Q: What does PET-OMat-S (machine-learned potential) give for Mo replacing Cr (Mo_Cr) in Cu4CrSe4 in I-42m (1 in 4)?
A: The energy of substitution is 0.59 eV.

Q: What does r2SCAN+rVV10 give for Mg replacing Ti (Mg_Ti) in ordered Zr0.5Ti0.5Se2 in P2/m (1 in 4)?
A: The energy of substitution is 2.13 eV.

Task: estimate the PET-OMat-S (machine-learned potential) result for Sn substituting for Al (site 1 of 2) in Al4Hf2ZrC6 in R-3m (1 in 16).
Answer: energy of substitution 2.08 eV

Q: What does r2SCAN+D3(BJ) give for Se replacing S (Se_S) (site 1 of 2) in BaCu2SnS4 (barium copper tin sulfide) in P3121 (1 in 12)?
A: The energy of substitution is 0.36 eV.